DFT results

* Mg2Si2AsP3 (C2), temperature: 300: DFT-r2SCAN c-axis lattice thermal conductivity at room temperature from the Boltzmann transport equation with r2SCAN 20.40 W m-1 K-1
* Ti2PbO6 (Pbcn), temperature: 300: DFT-r2SCAN c-axis lattice thermal conductivity at room temperature from the Boltzmann transport equation with r2SCAN 4.54 W m-1 K-1
* CdHgSeS (I212121), temperature: 300: DFT-r2SCAN c-axis lattice thermal conductivity at room temperature from the Boltzmann transport equation with r2SCAN 0.54 W m-1 K-1
* ordered ZnTe0.5S0.5 (I-42d), temperature: 300: DFT-r2SCAN c-axis lattice thermal conductivity at room temperature from the Boltzmann transport equation with r2SCAN 14.49 W m-1 K-1